DFT results

At the r²SCAN level, FeIr (Cm, #8) shows a Fe 3d contribution to N(EF) in states per eV per Fe atom of 0.73 and an Ir 5d contribution to N(EF) in states per eV per Ir atom of 0.54. According to r²SCAN, MgZr₂Ir₅B₂ (P4/mbm, #127) has a Zr 4d contribution to N(EF) in states per eV per Zr atom of 0.41, an Ir 5d contribution to N(EF) in states per eV per Ir atom of 0.27 and a B 2p contribution to N(EF) in states per eV per B atom of 0.066. According to r²SCAN, ZrPdAgZn (F4̄3m, #216) has a Zr 4d contribution to N(EF) in states per eV per Zr atom of 1.70, a Pd 4d contribution to N(EF) in states per eV per Pd atom of 0.29, an Ag 4d contribution to N(EF) in states per eV per Ag atom of 0.13 and a Zn 3d contribution to N(EF) in states per eV per Zn atom of 0.009. According to r²SCAN, Y₅Zn₂In (I4/mcm, #140) has an Y 4d contribution to N(EF) in states per eV per Y atom of 1.01, a Zn 3d contribution to N(EF) in states per eV per Zn atom of 0.013, an In 5s contribution to N(EF) in states per eV per In atom of 0.033 and an In 5p contribution to N(EF) in states per eV per In atom of 0.81. At the r²SCAN level, CaAgSn (P6̄m2, #187) shows a Ca 3d contribution to N(EF) in states per eV per Ca atom of 0.18, an Ag 4d contribution to N(EF) in states per eV per Ag atom of 0.032, a Sn 5s contribution to N(EF) in states per eV per Sn atom of 0.015 and a Sn 5p contribution to N(EF) in states per eV per Sn atom of 0.35. At the r²SCAN level, Fe₂Pd₆Cu (Fmmm, #69) shows a Fe 3d contribution to N(EF) in states per eV per Fe atom of 0.93, a Pd 4d contribution to N(EF) in states per eV per Pd atom of 0.31 and a Cu 3d contribution to N(EF) in states per eV per Cu atom of 0.16. According to r2SCAN+rVV10, CrTi2Se6 (C2/m) has a Cr 3d contribution to N(EF) in states per eV per Cr atom of 0.21, a Ti 3d contribution to N(EF) in states per eV per Ti atom of 0.13 and a Se 4p contribution to N(EF) in states per eV per Se atom of 0.25. At the r²SCAN level, IrSn₂ (Cmce, #64) shows an Ir 5d contribution to N(EF) in states per eV per Ir atom of 0.35, a Sn 5s contribution to N(EF) in states per eV per Sn atom of 0.060 and a Sn 5p contribution to N(EF) in states per eV per Sn atom of 0.16.